Formula & Symmetry & Case & Functional & Remark & Result & observed \\
\hline
cubic NiSi$_2$ & Fm$\bar{3}$m & uniaxially strained by -2% along [111] & LDA & - & density of states within about 0.2 eV of the Fermi level 0.290 states/eV per atom; mean Fermi velocity 6.532 10⁵ m/s; energy relative to the unstrained cell 3.698 meV/atom; uniaxial stress, positive in tension -4.750 GPa & - \\
rhombohedral GaZn$_4$CdOs$_2$ & R$\bar{3}$m & - & PET-OMAD-S (machine-learned potential) & without LO-TO splitting & highest zone-center phonon 211 cm⁻¹ & - \\
tetragonal Al$_2$ScLaO$_6$ & I$\bar{4}$2m & - & GGA-PBE & - & calculated smallest direct gap 3.058 eV & - \\
cubic Zn$_2$Ge & Fd$\bar{3}$m & - & rev-vdW-DF2 & doubtful: it includes the strain energy of another functional's geometry & formation energy 0.18 eV per atom & - \\
hexagonal MnKI$_3$ & P6$_3$/mmc & - & GGA-PBE & - & volume 39.7 Å³ per atom & - \\
Al2O3 & R3m & +1.6% uniaxial strain along [0001] & rigid-ion Morse (force field) & - & energy relative to the unstrained cell 2.066 meV/atom; uniaxial stress, positive in tension 4.746 GPa & - \\
monoclinic BiLi$_6$AsO$_8$ & P2 & - & GGA-PBE & doubtful: it includes the strain energy of another functional's geometry & formation energy -1.64 eV per atom & - \\
pyrite-type RuS$_2$ & - & - & GGA-PBEsol & - & formation energy -0.72 eV per atom & formation enthalpy = -196.6 kJ/mol (298 K) \\